compound, symmetry, system, experiment, method, remark, result
PdTiMoSe6, "Cm, monoclinic", -, -, PBE+D3(BJ), -, lattice parameter a 12.11 angstrom; length of lattice vector b 3.255 angstrom; c 10.14 angstrom; ρ_calc 6.642 g/cm^3; mean nearest-neighbour distance 2.511 angstrom; cell angle beta (conventional cell) 115.1 degrees
Ge5STe4, Cm, -, -, PET-MAD-S 1.6 (machine-learned potential), without LO-TO splitting, top zone-centre optical mode 252 cm-1
10H-PbI2, P3m1, -, "PbI2 (hexagonal, P-3m1): band gap = 2.32 eV (298 K)", PBE+D3, -, calculated Eg^dir 2.182 eV
Pb2Be2MgS5, C2/m, "(100) surface, 19.3 Å film", -, PBE, -, VBM depth below vacuum 5.34 eV